Computed values

| Compound | Symmetry | System | Theory | Remark | Result |
|---|---|---|---|---|---|
| Pd3Au2Al | Cmmm | (010) surface, 12.4 Å film | DFT-r2SCAN | - | average nearest-neighbor distance 2.660 Å; z_max − z_min of the slab's atomic positions 10.58 Å; shortest nearest-neighbor distance 2.592 Å |
| L12 MnPt3 | Pm-3m | Li_Pt, 1 in 24 | DFT-HSE06 | - | D(E) averaged from about 0.4 eV below to about 0.4 eV above E_F 0.468 states/eV per atom; electron spin polarization in an energy window around E_F 5.58 %; maximum local spin moment 4.311 μ_B |
| CuH6IrK2 | P-3m1 | V_Ir⁰, 60-atom cell | DFT-PBEsol | - | total magnetization of the cell 1 μ_B; maximum local spin moment 0.146 μ_B |
| Hf5Si4 | P41212 | Zr_Hf (6-fold site), 1 in 20 | DFT-PBEsol | - | D(E) averaged from about 0.4 eV below to about 0.4 eV above E_F 0.503 states/eV per atom |
| thallium monotelluride | C2/c | In_Tl, 1 in 16 | rev-vdW-DF2 | doubtful | D(E) averaged from about 0.4 eV below to about 0.4 eV above E_F 0.270 states/eV per atom |
| Lu2O8V3 | C2/m | - | DFT-r2SCAN | - | mean Lu–neighbor distance (6 nearest neighbors) 2.225 Å |
| CN4Ta3V2 | P-6m2 | - | BEEF-vdW | - | D(E) averaged from about 0.4 eV below to about 0.4 eV above E_F 0.418 states/eV per atom |
| InSe3Y | P3m1 | Sb_Se (next to 1 In), 1 in 27 | rVV10 | - | computed HOMO-LUMO gap 0.000 eV |
| bcc elemental lithium | - | - | DFT-PBEsol | - | D(E) averaged from about 0.4 eV below to about 0.4 eV above E_F 0.477 states/eV per atom |
| ordered Zn0.375Cd0.625Se0.125Te0.875 | Pmm2 | - | DFT-PBEsol | doubtful | optical extinction coefficient at a wavelength of 589 nm 0.425; real part of the complex refractive index at 193 nm 1.271; optical extinction coefficient at a wavelength of 193 nm 2.301 |
| CrNi4 | I4/m | (001) surface, 5.2 Å film | v2-sregTM | - | D(E) averaged from about 0.2 eV below to about 0.2 eV above E_F 1.538 states/eV per atom; electron spin polarization in an energy window around E_F -3.54 %; maximum local spin moment 3.423 μ_B |
| B2CCaPt2 | I4/mmm | C_B⁰, 30-atom cell, from the pure elements | optB88-vdW | doubtful: it includes the strain energy of another functional's geometry | defect formation energy 2.02 eV |
| GeInLa4 | P21/m | - | DFT-HSE06 | - | D(E) averaged from about 0.4 eV below to about 0.4 eV above E_F 0.820 states/eV per atom |
| CuAuSn | F-43m | neutral Au-on-Cu antisite, 24-atom cell | DFT-r2SCAN | - | mean outward displacement of first-shell atoms from the defect site 0.133 Å; largest displacement magnitude among host-lattice atoms 0.173 Å |
| (010)-oriented AgBaSbSe3 surface | P21/m | 10.6 Å film | HISS+SOC | - | computed minimum direct band gap 1.671 eV |
| (101)-oriented N2TeU2 surface | I4/mmm | 7.3 Å film | DFT-HSE06 | doubtful | computed band gap 1.34 eV |
| HfN2Sc | P63/mmc | V_N⁰, 32-atom cell, from the pure elements | DFT-HSE06 | doubtful: it includes the strain energy of another functional's geometry | defect formation energy 3.81 eV |
| AuIn2Pd | P4/mmm | - | r²SCAN+SOC | - | D(E) averaged from about 0.2 eV below to about 0.2 eV above E_F 0.261 states/eV per atom; mean magnitude of the group velocity on the Fermi surface 9.938 10⁵ m/s |
| AuCuIr6Y8 | I4/mmm | - | DFT-PBEsol | - | E_f -0.73 eV atom⁻¹ |
| ordered Hf1.5Zr1.5AlC | Cm | - | DFT-r2SCAN | - | calculated density 8.308 g/cm3; average nearest-neighbor distance 2.410 Å; unit-cell edge length a 11.53 Å; b-axis length 3.375 Å; unit-cell parameter c 9.115 Å; conventional-cell β 90.05 ° |
| Au3PdZr2 | P4mm | - | DFT-r2SCAN | - | unit-cell edge length a 3.552 Å; unit-cell parameter c 8.709 Å |
| (10-10)-oriented AgCo surface | P-3m1 | 4.7 Å film | PBEsol+DMFT | - | largest paramagnetic-state d-shell local moment at long times 1.456 μ_B; max. instantaneous d moment 1.810 μ_B; ratio of the quasiparticle effective mass to the band mass 4.452 |
| MgHfSb | Fmmm | - | PET-OMat-S (machine-learned potential) | - | atomic volume 23.2 Å^3/atom |
| RuCoNiAl3 | P3m1 | Pb substituting for Al (next to 6 Al, 3 Co, 2 Ni and 3 Ru), 1 in 18 | DFT-PBEsol | - | D(E) averaged from about 0.4 eV below to about 0.4 eV above E_F 0.489 states/eV per atom |
| W7Mo | P-4m2 | Mn substituting for W (site 3 of 3), 3.57% Mn | DFT-PBEsol | doubtful | total magnetization of the cell 0.614 μ_B; maximum local spin moment 0.849 μ_B |
| C5NbSi3W | P3m1 | Cu_i⁰, 40-atom cell, from the pure elements | DFT-HSE06 | doubtful: it includes the strain energy of another functional's geometry | defect formation energy 0.46 eV |
| AuNb6Rh | Pm-3 | Pd_Au, 1 in 4 | DFT-HSE06 | doubtful: it includes the strain energy of another functional's geometry | energy of substitution -0.40 eV |
| Se6Sn2TaTe2V | Pm | - | r²SCAN+D3(BJ) | - | E_f -0.51 eV atom⁻¹ |
| F5GaSn | C2/c | Au_Sn, 1 in 4 | DFT-PBEsol | - | energy of substitution 5.03 eV |
| MgZrCo | Cmcm | neutral Mg-on-Co antisite, 36-atom cell, from the pure elements | DFT-HSE06 | doubtful: it includes the strain energy of another functional's geometry | defect formation energy 1.60 eV |
| FeO6RuSr2 | Fm-3m | - | DFT-r2SCAN | doubtful: the gap is so narrow that the bands may be crossed or inverted | computed band gap 0.11 eV |
| (11-20)-oriented Ag3Cu surface | R-3m | 4.2 Å film | DFT-r2SCAN | - | surface energy 1.15 J m-2 |